Simulation summary

According to r2SCAN, tetragonal magnesium rhodium zinc germanide MgRh$_{4}$Zn$_{2}$Ge (#123) has a bulk modulus B$_{0}$ of 183 GPa.
According to r2SCAN, RuSb (Pnma) has a bulk modulus B$_{0}$ of 158 GPa.